Calculated properties

a mean-field microkinetic model on rev-vdW-DF2 (worse than guessing on published processes) run on two-step rhodium thermal ALD on a Rh(111) substrate with a Rh(hfacac)(CO)2–HCHO pulse sequence, doses: 10 Pa for 2 s then 100 Pa for 10 s, with 5 s purges, hfac: hexafluoroacetylacetonate (remark: this model missed its lab check; the model has no sink for the precursor's carbon, so any that stays limits growth; no growth of Rh, with solid C favoured; that may be false, as this functional puts deposition too far uphill; a gap in growth may be false, as a full layer can jam in the model) finished: net GPC (Rh, 300 °C) = 0.00 atoms/nm²